{"compound": "aqueous conversion of [Mn(OH)2(H2O)3] (distorted trigonal bipyramidal, sextet) to [Mn(OH)2(H2O)2] (tetrahedral, sextet)", "system": "balanced by liquid water", "method": "ωB97M-V/SMD//B3LYP-D4 with no outer waters", "remark": "not checked against measurements", "standard Gibbs energy change at 25 °C [kJ/mol]": 4.4}
{"compound": "aqueous conversion of [Ce(HO2)3(H2O)3] (roughly tricapped trigonal prismatic, doublet, ligand bound by 3 O and 3 OH, protonated at coordinated O ×3) to [Ce(HO2)3(H2O)] (capped octahedral, doublet, ligand bound by 3 O and 3 OH, protonated at coordinated O ×3)", "system": "balanced by liquid water; ligand, in any protonation state: peroxide", "method": "LC-ωPBE-D3(BJ)/SMD//B3LYP-D4 with no outer waters", "remark": "not checked against measurements", "standard Gibbs energy change at 25 °C [kJ/mol]": -3.7}
{"compound": "conversion of singlet distorted octahedral [ReO₃Cl(H₂O)₂] to singlet trigonal bipyramidal [ReO₃Cl(H₂O)] in aqueous solution", "system": "balanced by liquid water", "method": "ωB97M-V/SMD//B3LYP-D4 with no outer waters", "remark": "not checked against measurements", "standard Gibbs energy change at 25 °C [kJ/mol]": 2.0}
{"compound": "aqueous conversion of [Ru(C4H4O6)(H2O)4]⁺ (octahedral, doublet, ligand bound by 1 alcohol O and 1 carboxyl O, protonated at alcohol O and carboxyl O) to [Ru(C4H5O6)(OH)(H2O)4]⁺ (octahedral, doublet, ligand bound by 1 carboxyl O, protonated at alcohol O ×2 and carboxyl O)", "system": "balanced by liquid water; ligand, in any protonation state: L-tartrate", "method": "ωB97M-V/SMD//B3LYP-D4 with 12 explicit outer waters and a learned potential's vibrations", "remark": "not checked against measurements; unsure by about 10 kJ/mol", "standard Gibbs energy change at 25 °C [kJ/mol]": 27.0}
{"compound": "aqueous conversion of [Sb(C2H6O7P2)(OH)(H2O)] (seesaw, singlet, ligand bound by 2 phosphoryl O, protonated at alcohol O and phosphoryl O ×2) to [Sb(C2H6O7P2)(OH)(H2O)2] (square pyramidal, singlet, ligand bound by 2 phosphoryl O, protonated at alcohol O and phosphoryl O ×2)", "system": "balanced by liquid water; ligand, in any protonation state: 1-hydroxyethane-1,1-diphosphonate", "method": "r2SCAN-D4/SMD//B3LYP-D4 with no outer waters", "remark": "not checked against measurements", "standard Gibbs energy change at 25 °C [kJ/mol]": 2.8}
{"compound": "the aqueous conversion of [Ru(C2H7O7P2)(H2O)5]²⁺ (octahedral, doublet, ligand bound by 1 phosphoryl O, protonated at alcohol O and phosphoryl O ×3) to [Ru(C2H7O7P2)(H2O)4]²⁺ (octahedral, doublet, ligand bound by 2 phosphoryl O, protonated at alcohol O and phosphoryl O ×3)", "system": "balanced by liquid water; ligand, in any protonation state: 1-hydroxyethane-1,1-diphosphonate", "method": "LC-ωPBE-D3(BJ)/SMD//B3LYP-D4 with no outer waters", "remark": "not checked against measurements", "standard Gibbs energy change at 25 °C [kJ/mol]": -8.2}
{"compound": "aqueous conversion of [Hg(NH3)(OH)(H2O)2]⁺ (distorted seesaw, singlet) to [Hg(NH3)(OH)(H2O)]⁺ (T-shaped, singlet)", "system": "balanced by liquid water", "method": "ωB97M-V/SMD//B3LYP-D4 with no outer waters", "remark": "not checked against measurements", "standard Gibbs energy change at 25 °C [kJ/mol]": -4.1}
{"compound": "aqueous conversion of [BiCl(H2O)7]²⁺ (dodecahedral, singlet) to [BiCl(H2O)6]²⁺ (pentagonal bipyramidal, singlet)", "system": "balanced by liquid water", "method": "LC-ωPBE-D3(BJ)/SMD//B3LYP-D4 with no outer waters", "remark": "not checked against measurements", "standard Gibbs energy change at 25 °C [kJ/mol]": 8.1}
{"compound": "aqueous conversion of [Ru(OH)4(H2O)2]⁻ (octahedral, doublet) to [Ru(OH)4]⁻ (square planar, quartet)", "system": "balanced by liquid water", "method": "r2SCAN-D4/SMD//B3LYP-D4 with no outer waters", "remark": "not checked against measurements", "standard Gibbs energy change at 25 °C [kJ/mol]": -45.1}
{"compound": "aqueous conversion of [Cu(C4H4O4)(H2O)5] (octahedral, doublet, ligand bound by 1 carboxyl O) to [Cu(C4H4O4)(H2O)2] (square planar, doublet, ligand bound by 2 carboxyl O)", "system": "balanced by liquid water; ligand, in any protonation state: succinate", "method": "PBE0-D3(BJ)/SMD//B3LYP-D4 with no outer waters", "remark": "not checked against measurements", "standard Gibbs energy change at 25 °C [kJ/mol]": -7.1}
{"compound": "aqueous conversion of [In(C6H5O7)(H2O)4] (capped octahedral, singlet, ligand bound by 1 alcohol O and 2 carboxyl O, protonated at carboxyl O) to [In(C6H5O7)(H2O)3] (octahedral, singlet, ligand bound by 1 alcohol O and 2 carboxyl O, protonated at carboxyl O)", "system": "balanced by liquid water; ligand, in any protonation state: citrate", "method": "ωB97M-V/SMD//B3LYP-D4 with 12 explicit outer waters and a learned potential's vibrations", "remark": "not checked against measurements; unsure by about 10 kJ/mol", "standard Gibbs energy change at 25 °C [kJ/mol]": 14.0}
{"compound": "aqueous conversion of [MoO3(C2H3O2)(C2H4O2)]⁻ (distorted octahedral, singlet, ligand bound by 3 carboxyl O, protonated at carboxyl O) to [MoO2(C2H3O2)2(OH)]⁻ (octahedral, singlet, ligand bound by 3 carboxyl O)", "system": "balanced by liquid water; ligand, in any protonation state: acetate", "method": "ωB97M-V/SMD//B3LYP-D4 with no outer waters", "remark": "not checked against measurements", "standard Gibbs energy change at 25 °C [kJ/mol]": -1.7}
{"compound": "aqueous conversion of [Cu(NH3)(OH)(H2O)3]⁺ (square pyramidal, doublet) to [Cu(NH3)(OH)(H2O)4]⁺ (octahedral, doublet)", "system": "balanced by liquid water", "method": "PBE0-D3(BJ)/SMD//B3LYP-D4 with no outer waters", "remark": "not checked against measurements", "standard Gibbs energy change at 25 °C [kJ/mol]": 9.7}
{"compound": "aqueous conversion of [Au(C2O4)(H2O)2]⁺ (square planar, singlet, ligand bound by 2 carboxyl O) to [Au(C2HO4)(OH)(H2O)2]⁺ (square planar, singlet, ligand bound by 1 carboxyl O, protonated at carboxyl O)", "system": "balanced by liquid water; ligand, in any protonation state: oxalate", "method": "ωB97M-V/SMD//B3LYP-D4 with no outer waters", "remark": "not checked against measurements", "standard Gibbs energy change at 25 °C [kJ/mol]": 14.1}
{"compound": "aqueous conversion of [Co(C2H8N2)(OH)(H2O)2]⁺ (trigonal bipyramidal, quartet, ligand bound by 2 amine N) to [Co(C2H8N2)(OH)(H2O)]⁺ (tetrahedral, quartet, ligand bound by 2 amine N)", "system": "balanced by liquid water; ligand, in any protonation state: ethylenediamine", "method": "ωB97M-V/SMD//B3LYP-D4 with no outer waters", "remark": "not checked against measurements", "standard Gibbs energy change at 25 °C [kJ/mol]": 3.4}
{"compound": "aqueous-phase transformation of octahedral [SiF₅(H₂O)]⁻ (S = 0) into trigonal bipyramidal [SiF₅]⁻ (S = 0)", "system": "balanced by liquid water", "method": "r2SCAN-D4/SMD//B3LYP-D4 with no outer waters", "remark": "not checked against measurements", "standard Gibbs energy change at 25 °C [kJ/mol]": -5.9}
{"compound": "aqueous conversion of [Sr(SO4)(H2O)7] (dodecahedral, singlet, ligand bound by 1 sulfuryl O) to [Sr(SO4)(H2O)5] (pentagonal bipyramidal, singlet, ligand bound by 2 sulfuryl O)", "system": "balanced by liquid water; ligand, in any protonation state: sulfate", "method": "PBE0-D3(BJ)/SMD//B3LYP-D4 with no outer waters", "remark": "not checked against measurements", "standard Gibbs energy change at 25 °C [kJ/mol]": 1.5}
{"compound": "aqueous conversion of [ZrF3(OH)(H2O)4] (dodecahedral, singlet) to [ZrF3(OH)(H2O)2] (octahedral, singlet)", "system": "balanced by liquid water", "method": "PBE0-D3(BJ)/SMD//B3LYP-D4 with no outer waters", "remark": "not checked against measurements", "standard Gibbs energy change at 25 °C [kJ/mol]": -40.2}
{"compound": "the aqueous conversion of [TiO(C2H3O2)(H2O)4]⁺ (distorted pentagonal bipyramidal, singlet, ligand bound by 2 carboxyl O) to [Ti(C2H3O2)(OH)2(H2O)2]⁺ (octahedral, singlet, ligand bound by 2 carboxyl O)", "system": "balanced by liquid water; ligand, in any protonation state: acetate", "method": "ωB97M-V/SMD//B3LYP-D4 with no outer waters", "remark": "not checked against measurements", "standard Gibbs energy change at 25 °C [kJ/mol]": 2.6}
{"compound": "aqueous conversion of [Ni(C3H2O4)(OH)(H2O)3]⁻ (octahedral, triplet, ligand bound by 2 carboxyl O) to [Ni(C3H2O4)(OH)(H2O)2]⁻ (square pyramidal, triplet, ligand bound by 2 carboxyl O)", "system": "balanced by liquid water; ligand, in any protonation state: malonate", "method": "PBE0-D3(BJ)/SMD//B3LYP-D4 with no outer waters", "remark": "not checked against measurements", "standard Gibbs energy change at 25 °C [kJ/mol]": 4.1}
{"compound": "aqueous conversion of [AlF3(H2O)3] (octahedral, singlet) to [AlF3(H2O)] (tetrahedral, singlet)", "system": "balanced by liquid water", "method": "ωB97M-V/SMD//B3LYP-D4 with no outer waters", "remark": "not checked against measurements", "standard Gibbs energy change at 25 °C [kJ/mol]": 14.3}
{"compound": "aqueous conversion of [SbF4(H2O)]⁻ (distorted square pyramidal, singlet) to [SbF4]⁻ (seesaw, singlet)", "system": "balanced by liquid water", "method": "PBE0-D3(BJ)/SMD//B3LYP-D4 with no outer waters", "remark": "not checked against measurements", "standard Gibbs energy change at 25 °C [kJ/mol]": -16.1}
{"compound": "aqueous conversion of [Zn(C2H4NO2)2(H2O)2] (octahedral, singlet, ligand bound by 2 amine N and 2 carboxyl O) to [Zn(C2H4NO2)2(H2O)] (trigonal bipyramidal, singlet, ligand bound by 2 amine N and 2 carboxyl O)", "system": "balanced by liquid water; ligand, in any protonation state: glycinate", "method": "ωB97M-V/SMD//B3LYP-D4 with no outer waters", "remark": "not checked against measurements", "standard Gibbs energy change at 25 °C [kJ/mol]": -1.8}
{"compound": "aqueous conversion of [WO2(C2H4NO2)(OH)2]⁻ (distorted octahedral, singlet, ligand bound by 1 amine N and 1 carboxyl O) to [WO3(C2H4NO2)]⁻ (trigonal bipyramidal, singlet, ligand bound by 1 amine N and 1 carboxyl O)", "system": "balanced by liquid water; ligand, in any protonation state: glycinate", "method": "ωB97M-V/SMD//B3LYP-D4 with no outer waters", "remark": "not checked against measurements", "standard Gibbs energy change at 25 °C [kJ/mol]": 19.0}
{"compound": "aqueous conversion of [Cu(NH3)3(H2O)2]²⁺ (square pyramidal, doublet) to [Cu(NH3)3(H2O)3]²⁺ (octahedral, doublet)", "system": "balanced by liquid water", "method": "ωB97M-V/SMD//B3LYP-D4 with 12 explicit outer waters and a learned potential's vibrations", "remark": "not checked against measurements; unsure by about 10 kJ/mol", "standard Gibbs energy change at 25 °C [kJ/mol]": 0.0}
{"compound": "aqueous conversion of [Pb(HPO4)(H2O)3] (distorted pyramidal, with the ion at the apex, singlet, ligand bound by 1 phosphoryl O, protonated at phosphoryl O) to [Pb(HPO4)(H2O)4] (square pyramidal, singlet, ligand bound by 1 phosphoryl O, protonated at phosphoryl O)", "system": "balanced by liquid water; ligand, in any protonation state: phosphate", "method": "ωB97M-V/SMD//B3LYP-D4 with no outer waters", "remark": "not checked against measurements", "standard Gibbs energy change at 25 °C [kJ/mol]": 11.7}
{"compound": "the aqueous conversion of [Si(C4H3O6)(OH)3]²⁻ (trigonal bipyramidal, singlet, ligand bound by 1 alcohol O and 1 carboxyl O, protonated at alcohol O) to [Si(C4H3O6)(OH)3]²⁻ (tetrahedral, singlet, ligand bound by 1 alcohol O, protonated at alcohol O)", "system": "ligand, in any protonation state: L-tartrate", "method": "LC-ωPBE-D3(BJ)/SMD//B3LYP-D4 with no outer waters", "remark": "not checked against measurements", "standard Gibbs energy change at 25 °C [kJ/mol]": 13.8}
{"compound": "aqueous conversion of [Sb(NO3)(OH)2(H2O)2] (distorted square pyramidal, singlet, ligand bound by 1 O) to [Sb(NO3)(OH)2(H2O)] (seesaw, singlet, ligand bound by 1 O)", "system": "balanced by liquid water; ligand, in any protonation state: nitrate", "method": "PBE0-D3(BJ)/SMD//B3LYP-D4 with no outer waters", "remark": "not checked against measurements", "standard Gibbs energy change at 25 °C [kJ/mol]": -20.3}
{"compound": "aqueous conversion of [Sr(C6H5O7)(H2O)5]⁻ (dodecahedral, singlet, ligand bound by 1 alcohol OH and 2 carboxyl O, protonated at coordinated alcohol O) to [Sr(C6H5O7)(H2O)6]⁻ (square antiprismatic, singlet, ligand bound by 2 carboxyl O, protonated at alcohol O)", "system": "balanced by liquid water; ligand, in any protonation state: citrate", "method": "r2SCAN-D4/SMD//B3LYP-D4 with no outer waters", "remark": "not checked against measurements", "standard Gibbs energy change at 25 °C [kJ/mol]": 9.5}
{"compound": "the aqueous conversion of [Ag(C2H4NO2)(H2O)3] (distorted seesaw, singlet, ligand bound by 1 amine N) to [Ag(C2H4NO2)(H2O)] (T-shaped, singlet, ligand bound by 1 amine N and 1 carboxyl O)", "system": "balanced by liquid water; ligand, in any protonation state: glycinate", "method": "PBE0-D3(BJ)/SMD//B3LYP-D4 with no outer waters", "remark": "not checked against measurements", "standard Gibbs energy change at 25 °C [kJ/mol]": -14.4}
{"compound": "aqueous conversion of [VO2(C4H6O6)(H2O)3]⁺ (distorted octahedral, singlet, ligand bound by 1 carboxyl O, protonated at alcohol O ×2 and carboxyl O ×2) to [VO(C4H5O6)(OH)(H2O)2]⁺ (octahedral, singlet, ligand bound by 1 alcohol O and 1 carboxyl O, protonated at alcohol O and carboxyl O ×2)", "system": "balanced by liquid water; ligand, in any protonation state: L-tartrate", "method": "PBE0-D3(BJ)/SMD//B3LYP-D4 with no outer waters", "remark": "not checked against measurements", "standard Gibbs energy change at 25 °C [kJ/mol]": -20.3}
{"compound": "aqueous-phase transformation of octahedral [SnF(OH)₄(H₂O)]⁻ (S = 0) into trigonal bipyramidal [SnF(OH)₄]⁻ (S = 0)", "system": "balanced by liquid water", "method": "PBE0-D3(BJ)/SMD//B3LYP-D4 with no outer waters", "remark": "not checked against measurements", "standard Gibbs energy change at 25 °C [kJ/mol]": -7.3}